Calculated properties

transition-state theory on r2SCAN+rVV10 run on adsorbate-free Si(001)-(2×1), reaction AsH3(g) → AsH2* + H* (dissociative adsorption) at the two atoms of one dimer (bare Si and bare Si), 2.36 nm² simulation cell (remark: this method missed its lab check on barriers) finished: log10 of the rate of crossing the barrier in s⁻¹ (from the gas at 1 Torr, per free site, 800 °C) = 4.3, log10 of the rate of crossing the barrier in s⁻¹ (from the gas at 1 Torr, per free site, 1000 °C) = 4.1, log10 of the rate constant of crossing the barrier in s⁻¹ (from the adsorbed state, 400 °C) = 8.8, log10 of the rate constant of crossing the barrier in s⁻¹ (from the adsorbed state, 600 °C) = 9.7, log10 of the rate constant of crossing the barrier in s⁻¹ (from the adsorbed state, 800 °C) = 10.3, log10 of the rate constant of crossing the barrier in s⁻¹ (from the adsorbed state, 1000 °C) = 10.7
transition-state theory on r2SCAN+rVV10 run on SiO2(101) surface (α-cristobalite) bearing 4.9 OH/nm² as single silanols, reaction O-SiMe3* + OH → O-SiMe2(OH)* + Me (ligand's substitution by a radical; following O-H* + SiMe3(NMe2) → O-SiMe3* + HNMe2; the grafted Si is bonded to one O of the surface), 1.63 nm² simulation cell (remark: not checked against measurements; a barrierless path may exist; other bonds change too) finished: log10 of the rate of crossing the barrier in s⁻¹ (from the gas at 1 Torr, per free site, 100 °C) = 2.9, log10 of the rate of crossing the barrier in s⁻¹ (from the gas at 1 Torr, per free site, 200 °C) = 2.8, log10 of the rate of crossing the barrier in s⁻¹ (from the gas at 1 Torr, per free site, 300 °C) = 2.8, log10 of the rate of crossing the barrier in s⁻¹ (from the gas at 1 Torr, per free site, 400 °C) = 2.8
transition-state theory on r2SCAN+rVV10 run on otherwise H-saturated Si(001)(2×1), reaction H2O(g) → OH* + H* (dissociative adsorption; OH goes to the Si atom and H to the Ge atom) at the two atoms of one dimer (bare Si and bare Ge), 2.36 nm² simulation cell (remark: this method missed its lab check on barriers) finished: log10 of the rate of crossing the barrier in s⁻¹ (from the gas at 1 Torr, per free site, 800 °C) = 4.7, log10 of the rate of crossing the barrier in s⁻¹ (from the gas at 1 Torr, per free site, 1000 °C) = 4.4, log10 of the rate constant of crossing the barrier in s⁻¹ (from the adsorbed state, 400 °C) = 10.9, log10 of the rate constant of crossing the barrier in s⁻¹ (from the adsorbed state, 600 °C) = 11.2, log10 of the rate constant of crossing the barrier in s⁻¹ (from the adsorbed state, 800 °C) = 11.5, log10 of the rate constant of crossing the barrier in s⁻¹ (from the adsorbed state, 1000 °C) = 11.6